First-principles data

Compound  Symmetry  Theory  V/N [Å³ per atom]
Zr3RhIrAuZn3  P-6, no. 174  r2SCAN meta-GGA  17.2
Y3Zn8Ga3  Immm, no. 71  r2SCAN meta-GGA  17.8